Computed values

| Formula | Symmetry | Case | Theory | Remark | Result | expt. |
|---|---|---|---|---|---|---|
| HgZnSeTe(11-20) | P3m1 | t<sub>film</sub> = 8.6 Å | GGA-PBEsol | - | ionization potential 5.44 eV | - |
| rock-salt HfN | Fm-3m | Sn substituting for Hf, 1 in 27 | r²SCAN | doubtful | substitution energy 6.57 eV | - |
| TaN | - | (11-20) film, about 7 Å thick, with W for the outermost Ta | GGA-PBEsol | - | average nearest-neighbor distance ⟨d<sub>NN</sub>⟩ 2.123 Å; z<sub>max</sub> − z<sub>min</sub> of the atomic positions 5.555 Å; minimum distance d<sub>min</sub> from a substitution site to any atom in the rest of the slab 2.030 Å | - |
| AuCoAs<sub>2</sub>(11-20) | P-3m1 | t<sub>film</sub> = 7.7 Å | r²SCAN | - | work function φ 5.03 eV | - |
| Na3PSe4 | P-421c | - | revPBE | - | directionally averaged hole effective mass (harmonic mean) 0.897 m₀ | - |
| In<sub>3</sub>GaSe<sub>2</sub>S<sub>2</sub> | P3m1 | neutral S-on-Se antisite defect (site 2 of 2), 32 atoms/cell | HSE06@PBE | - | theoretical width of the largest electronic gap close to E<sub>F</sub> 1.147 eV; theoretical energy separation between the highest filled and lowest empty states 1.147 eV | - |
| ZnSnAsSb | R3m | - | GGA-PBEsol | - | density of states N(E) averaged over approximately E<sub>F</sub> ± 0.4 eV 0.089 states/eV per atom | - |
| AsI3 | R-3 | - | PET-OMat-S+D3(BJ) (machine-learned potential) | - | largest normal-mode wavenumber at the simulation cell's Brillouin-zone center 199.1 cm⁻¹ | - |
| MnS2 | Pa-3 | - | PET-OMat-S (machine-learned potential) | - | V/N 13.6 Å3/atom | - |
| silicon carbide(010) | Cm | t<sub>film</sub> = 4.2 Å | GGA-PBE | - | work function φ 4.35 eV | SiC (hexagonal, P63mc): work function = 4.4 eV (300 K) |
| SnGeSi<sub>2</sub>O<sub>8</sub> | Cmm2 | - | PBEsol+D3 | - | incompressibility 242 GPa | - |
| In<sub>2</sub>SeS | P-3m1 | free-standing 2D crystal, number of layers: 1 | PBE+D3(BJ) | - | formation energy per atom -0.46 eV atom⁻¹ | - |